| formula | space group | system | theory | remark | result |
|---|---|---|---|---|---|
| CdPtRh2O6 | Cmmm | neutral Pt-on-Rh antisite, 30-atom cell, from the pure elements | DFT-r2SCAN | - | defect formation energy 0.52 eV |
| cubic Ra2CaSeO6 | Fm-3m, cubic | (110) slab, 8.8 Å thick film | DFT-PBEsol | - | theoretical direct gap Eg,dir 1.557 eV |
| monoclinic Hf5TiMo2C4N4 | C2, monoclinic | - | DFT-r2SCAN | - | average nearest-neighbor distance around Hf (CN = 6) 2.247 Å |
| CsAgCl2 | - | (001) surface slab, roughly 11 Å in thickness, outermost Ag sites occupied by Au | optB88-vdW | - | ionisation energy 5.44 eV |
| wolframite-type ScTaO4 | P2/c, monoclinic | substitutional Nb on the Sc site (Nb_Sc), 1-in-4 replacement | DFT-PBEsol | - | total spin magnetic moment of the cell 2 Bohr magnetons; largest local magnetic moment (spin contribution) 0.843 Bohr magnetons |
| rhombohedral Zn7S2Te5 | R3m, rhombohedral | neutral vacant S site (Va_S) (site 2 of 2), 42-atom host supercell | DFT-HSE06 | - | average outward displacement of the defect's nearest neighbors -0.080 Å; maximum host-atom displacement Δr_max 0.812 Å |
| hexagonal Au3Cu3Ga | P6_3/m, hexagonal | (0001) slab, 9.0 Å thick film | DFT-r2SCAN | - | E_surf 0.97 J m-2 |
| orthorhombic Au2Zn3 | Fdd2, orthorhombic | (010) slab, 13.2 Å thick film | DFT-r2SCAN | - | average nearest-neighbor distance ⟨dNN⟩ 2.634 Å; film thickness measured between the outermost atomic centers 11.97 Å; minimum distance between any two atoms 2.578 Å |
| rhombohedral HfNb3O6 | R-3, rhombohedral | substitutional Y on the Hf site (Y_Hf), 1-in-4 replacement | DFT-r2SCAN | - | a 8.224 Å; length of lattice vector c 14.46 Å; mean distance between the dopant and its 6 nearest neighbours 2.220 Å; relative change in mean atomic volume 1.156 % |
| Rh2O3 | Pbcn | (100) surface, 7.2 Å film | DFT-HSE06 | - | average nearest-neighbor distance ⟨dNN⟩ 1.972 Å; film thickness measured between the outermost atomic centers 5.717 Å; minimum distance between any two atoms 1.955 Å |
| monoclinic SrRh2Bi2 | P2_1/m, monoclinic | (010) slab, 4.7 Å thick film | DFT-PBEsol | - | density of electronic states g(E) within roughly 0.2 eV on either side of the Fermi level 0.572 states/eV per atom |
| TiMnO4 | P2/c | (001) surface, 9.7 Å film | PBEsol+DMFT | not the ground state | highest long-lived on-site d-electron moment in the paramagnetic (PM) phase 2.912 Bohr magnetons; largest instantaneous d-electron local moment 3.112 Bohr magnetons |